r2SCAN meta-GGA gives Sr2RuSnO6 (space group I4/m) (remark: not the ground state; doubtful: it includes the strain energy of another functional's geometry) a ΔE_f of -2.26 eV per atom.

DFT (PBE) predicts that AlInGa2O6 (space group R3) (remark: doubtful: it includes the strain energy of another functional's geometry) has a ΔE_f of -1.99 eV per atom.

MACE-MPA-0 (machine-learned potential) predicts that LaLuAl2O6 (space group P4/mmm) has a ΔE_f of -3.37 eV per atom.

Stillinger-Weber (force field) predicts that CdHgSeTe (space group P3m1) has a G_H of 19.50 GPa, a VRH-averaged elastic modulus E of 51.36 GPa, an elastic constant C11 of 74.48 GPa, an elastic constant C12 of 35.43 GPa, an elastic constant C13 of 30.80 GPa and an elastic constant C33 of 77.21 GPa.

DFT (PBEsol) predicts that Mn6InGaC2 (space group Fm-3m) (in the ferromagnetic phase) has an a-axis length of 7.625 Å, a calculated density of 8.064 g/cc and an average distance from each atom to its closest neighbor of 2.064 Å.

MACE-MPA-0 (machine-learned potential) gives Mn4Se3Te (space group Pmm2) (remark: without LO-TO splitting) an ω_max(Γ) of 174 cm⁻¹.

PET-OMat-S (machine-learned potential) predicts that MgCoO2 (space group P3m1) (remark: not the ground state) has a lowest zone-center optical phonon frequency (negative if imaginary) of 127.4 cm⁻¹.

TPSS predicts that MgGeHf2O6 (space group R3) has a m_h* (harmonic average over directions) of 4.591 m₀.